Crystal  Case  Theory  Remark  Energy of the transition state less that on the clean surface, both relative to the gas [eV]
reaction Ru(Me-amd)2(CO)2* → Ru(CH3NC(CH3)NCH2)(Me-amd)(CO)2* + H* on Ru(0001) precovered with 13.2 Al per nm²  1.59 nm² cell, Me-amd: N,N'-dimethylacetamidinate  RPBE//rev-vdW-DF2  the barrier may be too high, as the path starts above the reactants' lowest state; the surface itself rearranges; the layer rearranges into a higher form than its reference, and a lower one may exist; the search may have missed a lower arrangement of the layer; the clean surface was searched harder than the layer; it binds differently on the clean surface  3.10
reaction Mo((CH3)3CN)2Cl2* → Mo((CH3)3CN)2Cl* + Cl* on Mo(110) precovered with 3.4 C2H5 per nm²  supercell area of 1.75 nm²  rev-vdW-DF2  this method missed its lab check on clean surfaces' barriers; the saddle has no imaginary mode on a rigid slab; the clean surface's value is doubtful  1.52
conversion of adsorbed N2H4 to 2 NH2 adsorbates on acac/Ir(111) at a surface ligand density of 1.9 nm⁻²  1.61 nm² cell, acac: acetylacetonate  r²SCAN+rVV10//rev-vdW-DF2  the same calculation in rev-vdW-DF2 missed its lab check on clean surfaces' barriers; the clean surface's cell may differ in width  0.12
Si3H8* → SiH3SiH2SiH2* + H* step on Si-terminated CoSi2(111) at a 1,4-diisopropyl-1,4-diazabutadiene (iPr-dad) precoverage of 0.7 nm⁻²  1.49 nm² cell, iPr-dad: 1,4-diisopropyl-1,4-diazabutadiene  r²SCAN+rVV10//rev-vdW-DF2  the same calculation in rev-vdW-DF2 missed its lab check on clean surfaces' barriers; the clean surface's cell may differ in width; the clean surface's value is doubtful  0.04